Calculated properties

Crystal & Case & Method & Remark & Orders of magnitude by which uptake on Co(0001) is faster than on SiO$_{2}$ at 150 °C & Orders of magnitude by which uptake on Co(0001) is faster than on SiO$_{2}$ at 250 °C & Orders of magnitude by which uptake on Co(0001) is faster than on SiO$_{2}$ at 350 °C \\
\hline
bare Co(0001) versus amorphous SiO2 with 4.1 OH per nm² & initial uptake of bis(cyclopentadienyl)cobalt after the inhibitor aniline (100 Pa; a full layer wherever it stays), precursor at 10 Pa & transition-state theory on r²SCAN+rVV10 (no better than guessing on published processes) & this method missed its lab check on sticking probabilities; first steps on ideal surfaces, not a film's selectivity; one patch of a glass that a learned potential made; the slab has a lower form; this approach missed its lab check on selectivity; uptake on Co(0001) may be too high & -2.6 & -2.5 & -2.2 \\